Computed values

Ge2BiSbTe5 in Cm, (010) surface, 6.1 Å film
functional: PBEsol
surface energy: 0.17 J/m²

SnGeO4 in P21/c
functional: SevenNet-l3i5 (machine-learned potential)
volume: 10.2 Å³ per atom

HSi3 in P-3m1, no. 164, 2D sheet, 1 monolayer
functional: HSE06@PBE
ionization potential: 4.96 eV

ordered Mg0.5Zn0.5O in P3m1, no. 156, substitutional Ga on the Zn site (site 1 of 2), 1/8 substitution
functional: PBEsol
substitution energy: -0.02 eV

As2GaIn2Sb in P3m1, no. 156, substitutional Zn on the Ga site, 1/4 substitution
functional: PET-OMAD-S (machine-learned potential)
substitution energy: 0.29 eV

rock-salt aluminium nitride
functional: MACE-MPA-0 (machine-learned potential)
shear modulus (Hill average): 222.4 GPa
Young's modulus (Hill average): 514.0 GPa
elastic constant C11: 445.2 GPa
elastic constant C12: 150.5 GPa
elastic constant C44: 293.2 GPa
Poisson's ratio (Hill average): 0.156
measured: AlN (P63mc): shear modulus 131 GPa (ceramic, average over several tests, plate impact tests), Poisson's ratio 0.237 (ceramic); AlN (phase not stated): Young's modulus 310 GPa (ceramic, liquid-phase sintered)

InAlO3 (indium aluminum oxide) in R3m, no. 160, (11-20) face, 6.5 Å thick film
functional: PBEsol
surface energy: 1.37 J/m²

In2AlPSb2 in P3m1, (11-20) surface, 4.4 Å film
functional: LDA
computed smallest direct gap: 1.498 eV